{"compound": "CuSiP2", "space_group": "I-42d", "method": "DFT (LDA)", "remark": "doubtful: it includes the strain energy of another functional's geometry", "formation energy [eV per atom]": -0.14}